{"compound": "cubic Mg1 Se4 Zn3", "space_group": "#215", "method": "r²SCAN+SOC", "formation energy from the elements [eV atom⁻¹]": -0.99}
{"compound": "trigonal La1 Nb1 O6 Zr1", "space_group": "#163", "method": "GGA-PBEsol", "formation energy from the elements [eV atom⁻¹]": -3.24}
{"compound": "tetragonal Ga1 In5 Te8", "space_group": "#82", "method": "OFR2", "remark": "doubtful: it includes the strain energy of another functional's geometry", "formation energy from the elements [eV atom⁻¹]": -0.30}
{"compound": "La2GaAl2Ge", "space_group": "P-6m2", "method": "optB88-vdW", "remark": "doubtful: it includes the strain energy of another functional's geometry", "formation energy from the elements [eV atom⁻¹]": -0.68}
{"compound": "orthorhombic Ge1 Sn3", "space_group": "#59", "method": "GGA-PBEsol", "formation energy from the elements [eV atom⁻¹]": 0.02}
{"compound": "VHfS2Se2", "space_group": "P-3m1", "method": "LDA", "remark": "doubtful: it includes the strain energy of another functional's geometry", "formation energy from the elements [eV atom⁻¹]": -1.22}
{"compound": "tetragonal Al4 Co5 Ge1", "space_group": "#123", "method": "HSE", "remark": "doubtful", "formation energy from the elements [eV atom⁻¹]": -0.40}
{"compound": "cubic Cl1 Li6 O5 P1", "space_group": "#216", "method": "LAK", "formation energy from the elements [eV atom⁻¹]": -2.42}
{"compound": "CsKUBr6", "space_group": "F-43m", "method": "r²SCAN", "formation energy from the elements [eV atom⁻¹]": -1.94}
{"compound": "Co2Pt6Ni", "space_group": "Fmmm", "method": "N12", "remark": "doubtful: it includes the strain energy of another functional's geometry", "formation energy from the elements [eV atom⁻¹]": -0.08}
{"compound": "monoclinic C2 Hf1 N2 V2 Zr1", "space_group": "#12", "method": "GGA-PBEsol", "remark": "doubtful", "formation energy from the elements [eV atom⁻¹]": -1.01}
{"compound": "monoclinic C₂₀H₁₂F₂N₄O₄", "space_group": "#9", "method": "rVV10", "formation energy from the elements [eV atom⁻¹]": -0.28}
{"compound": "Mg4Bi2N", "space_group": "I4/mmm", "method": "GGA-PBEsol", "formation energy from the elements [eV atom⁻¹]": -0.45}
{"compound": "rhombohedral Bi2 Ga1 Sb1 Te6", "space_group": "#160", "method": "LDA", "remark": "doubtful: it includes the strain energy of another functional's geometry", "formation energy from the elements [eV atom⁻¹]": -0.15}
{"compound": "RbPtF6", "space_group": "R-3m", "method": "GGA-PBEsol", "formation energy from the elements [eV atom⁻¹]": -1.77}
{"compound": "Ga2PSb", "space_group": "Pmc21", "method": "HSE", "formation energy from the elements [eV atom⁻¹]": -0.32}